Simulation summary

rhombohedral titanium vanadium carbide (TiVC2) (space group R-3m, no. 166), (11-20) surface, 4.5 Å thin film | MACE-MPA-0 (machine-learned potential) | surface energy: 3.06 J/m²
Cu8O3S (space group P-42m), neutral O vacancy (site 2 of 2), 24-atom cell, from the pure elements | SevenNet-0+D3(BJ) (machine-learned potential) (remark: doubtful: it relaxed to a cell whose proportions differ from the given one's by over 8%) | defect formation energy: 2.08 eV
β-GaS (space group P63/mmc), Cd substituting for Ga, 6.25% Cd | PBE+D3(BJ) | lattice constant a: 3.640 Å | lattice constant c: 15.28 Å | mean distance from the doped site to its 4 nearest neighbours: 2.507 Å | change in volume per atom: 0.508 %
orthorhombic ordered Si2.5Ge1.5C(100) surface (space group Imm2, no. 44), 5.2 Å thin film | DFT (PBEsol) | mean distance to the nearest neighbour: 2.105 Å | distance between the film's outermost nuclei: 4.980 Å | shortest distance between two atoms: 1.811 Å
Mn6MgInC2 (space group Fm-3m) | DFT (PBEsol) | energy of formation: -0.02 eV per atom
tetragonal ordered Ge0.5Si2.5N4 (space group I-4, no. 82), neutral N self-interstitial (N_i), vs. pure elements, 28 atoms/cell | RPBE (remark: doubtful: it includes the strain energy of another functional's geometry) | defect formation energy: 4.51 eV
BiSbSTe2 (space group R3m), sheet, 1 layer | PET-OMAD-S+D3(BJ) (machine-learned potential) | energy of formation: -0.15 eV per atom
monoclinic ordered Ge0.5Si0.5O2(010) surface (space group Cc, no. 9), 13.3 Å thin film | DFT (PBEsol) | theoretical smallest direct gap: 2.657 eV
monoclinic ordered Sb2S0.5SeTe1.5 (space group Cm, no. 8), sheet, 1-layer | r2SCAN+D3(BJ) | mean distance to the nearest neighbour: 2.872 Å | height between the outermost atoms: 7.045 Å | lattice constant a: 4.124 Å | lattice constant b: 7.143 Å
tetragonal ordered Ba0.25Sr0.25Ca0.5NbO3 (space group I4mm, no. 107) | DFT (PBE) | volume: 13.5 Å³ per atom
CdSnP2 (space group R3m), In substituting for Cd, 1 in 7 | DFT (PBEsol) | lattice constant a: 4.190 Å | lattice constant c: 20.12 Å | mean distance from the doped site to its 4 nearest neighbours: 2.537 Å | change in volume per atom: 0.680 %
yttrium monosulphide, (001) film, about 11 Å thick, with gadolinium in place of the outermost yttrium | DFT (PBEsol) | net moment: 1.73 μB per atom
KO4Cl, (001) film, about 7 Å thick, with S for the outermost O | DFT (PBE) | ionization potential: 6.05 eV
In2GaSb3 (space group P3m1) | DFT-LDA (remark: doubtful) | density of states within about 0.4 eV of the Fermi level: 0.053 states/eV per atom
tetragonal Mn-Co-Ni compound Mn2CoNi(110) surface (space group P4/mmm, no. 123), 4.0 Å thin film | DFT (PBEsol) | work function: 4.70 eV
InGaSe3 (space group R3m), sheet, 1 layer | PBE+D4 | energy of formation: -0.45 eV per atom
monoclinic magnesium zinc chloride (Mg2ZnCl6) (space group C2/m, no. 12) | PBE+D3(BJ) | theoretical smallest direct gap: 4.791 eV
orthorhombic vanadium molybdenum cobalt silicide (VMoCo2Si2) (space group Pmn2_1, no. 31), (100) surface, 7.1 Å thin film | PET-OMat-S (machine-learned potential) | surface energy: 2.89 J/m²
orthorhombic manganese iron cobalt boride (MnFe3Co4B4) (space group Amm2, no. 38) | r2SCAN meta-GGA (remark: doubtful: it includes the strain energy of another functional's geometry) | energy of formation: -0.20 eV per atom
monoclinic ordered Hf0.25Zr0.25Ti0.5O2 (space group Pm, no. 6) | DFT (PBEsol) (remark: doubtful: it includes the strain energy of another functional's geometry) | energy of mixing from ZrTiO4 and HfTiO4 in the P21/m structure: 0.271 meV/atom
rutile (titanium(IV) oxide), (110) surface, 6.5 Å thin film | r2SCAN meta-GGA | electron affinity: 5.00 eV [measured: TiO2 (rutile, P42/mnm): electron affinity 4 eV (single crystal, derived from Au barrier height, assuming effective mass 9 m0, Au Schottky barrier)]
orthorhombic titanium tin sulfide (TiSnS4) (space group Imma, no. 74), (110) surface, 10.0 Å thin film | DFT (PBEsol) | electron affinity: 5.37 eV
monoclinic ordered Sn0.5Ge0.5SSe (space group Pm, no. 6) | r2SCAN+rVV10 | mean electron mass: 0.41 electron masses
trigonal Pt3SSe5 (space group P3m1, no. 156), neutral Pt-site vacancy (V_Pt) (site 2 of 3), vs. pure elements, 36 atoms/cell | optB88-vdW (remark: doubtful: it includes the strain energy of another functional's geometry) | defect formation energy: 2.15 eV
orthorhombic ordered Sb2Se1.5S1.5 (space group Pmn2_1, no. 31) | PBE+D3(BJ) | volume: 25.0 Å³ per atom
rhombohedral ordered MgGe0.5Si0.5O3 (space group R3, no. 146), neutral Ge self-interstitial (Ge_i), vs. pure elements, 40 atoms/cell | r2SCAN meta-GGA (remark: doubtful: it includes the strain energy of another functional's geometry) | defect formation energy: 8.09 eV
monoclinic TiSiN2O (space group Cc, no. 9) | DFT (PBEsol) | volume: 14.1 Å³ per atom
monoclinic SnGeSb2SeTe4 (space group Cm, no. 8) | DFT (PBEsol) | energy of formation: -0.12 eV per atom
L12 NbRu3 (space group Pm-3m), (111) surface, 4.5 Å film | DFT (PBEsol) (remark: doubtful: it includes the strain energy of another functional's geometry) | surface energy: 2.50 J/m²
orthorhombic indium monoantimonide(010) surface (space group Pmmn, no. 59), 15.2 Å thin film | r2SCAN+D3(BJ) | density of states within about 0.2 eV of the Fermi level: 0.514 states/eV per atom
rhombohedral ordered AlP0.5As0.5(11-20) surface (space group R3m, no. 160), 5.9 Å thin film | r2SCAN meta-GGA (remark: doubtful: it includes the strain energy of another functional's geometry) | surface energy: 0.99 J/m²
monoclinic disilver carbonate | DFT (PBE) | shortest distance between two atoms: 1.295 Å